TaCuGe in P63/mmc / LDA / DOS within ~0.2 eV of EF 0.662 states/eV per atom
orthorhombic BaAl2O4 in Ama2, +2% biaxial strain in the (001) plane, other dimensions held / AM05 / strain-induced change in total energy 8.019 meV per atom / ⟨σ∥⟩ (tension positive) 4.061 GPa